DFT results

Compound  Space group  Theory  Computed VBM–CBM gap [eV]
PClF4  Cmcm, orthorhombic  r2SCAN+rVV10  6.24